DFT results

Crystal & Symmetry & Theory & Remark & Result \\
\hline
intermetallic Li$_2$CaAg$_2$Bi$_2$ & R$\bar{3}$m & PBEsol & - & cell volume per atom 22 Å³ per atom \\
intermetallic Sc$_4$RhCo$_2$Mg & R$\bar{3}$m & r²SCAN+rVV10 & doubtful: a missing or small moment may come from starting with too little spin, or none & N(E) within ~0.2 eV of E$_F$ 0.382 states/eV per atom \\